Simulation summary

We ran DFT (PBEsol) on the CoTe2 (010) surface (Pnnm, no. 58) (thickness t = 15.5 Å) and found that its surface energy is 0.47 J m⁻².
When the BiSr2Cs5Sb2 (100) surface (I4mm, no. 107) (thickness t = 12.0 Å) is calculated with DFT (PBE), the surface energy is 0.21 J m⁻².
When the Bi2ZnCdK2 (11-20) surface (P-6m2, no. 187) (thickness t = 7.2 Å) is calculated with PET-OMAD-S+D3(BJ) (machine-learned potential), the surface energy is 0.59 J m⁻².
When the (010) surface of TiNbSi4 (Amm2) (3.5 Å film) is calculated with DFT (PBEsol), the surface energy is 2.28 J m⁻².
We ran PET-OMat-S (machine-learned potential) on the (11-20) surface of GaAl3As3Bi (R3m) (4.1 Å film) and found that its surface energy is 0.41 J m⁻².
When the SnTi2 (11-20) surface (P6_3/mmc, no. 194) (thickness t = 9.4 Å) is calculated with DFT-LDA (remark: doubtful: it includes the strain energy of another functional's geometry), the surface energy is 1.64 J m⁻².
We ran optB88-vdW on the NbTiO4 (100) surface (Cmmm, no. 65) (thickness t = 6.7 Å) (remark: doubtful: it includes the strain energy of another functional's geometry) and found that its surface energy is 0.86 J m⁻².
We ran r2SCAN+D4 on the β-SrSi2 (110) surface (I4_1/amd, no. 141) (thickness t = 10.9 Å) (remark: doubtful: it includes the strain energy of another functional's geometry) and found that its surface energy is 0.82 J m⁻².
We ran DFT (PBE) on the (11-20) surface of Zn2SSe (P3m1) (4.0 Å film) and found that its surface energy is 0.24 J m⁻².
When the θ-CuAl2 (101) surface (I4/mcm, no. 140) (thickness t = 9.4 Å) is calculated with r2SCAN+D3(BJ) (remark: doubtful: it includes the strain energy of another functional's geometry), the surface energy is 1.53 J m⁻².
When the In3Ag2 (10-10) surface (P-3m1, no. 164) (thickness t = 4.1 Å) is calculated with DFT (PBE), the surface energy is 0.62 J m⁻².
When the α-quartz SiO2 (0001) surface (P3_221, no. 154) (thickness t = 9.1 Å) is calculated with DFT-LDA (remark: doubtful: it includes the strain energy of another functional's geometry), the surface energy is 2.59 J m⁻². As measured, SiO2 (quartz, P3121) has a mean surface energy of 0.78 J/m² (powder).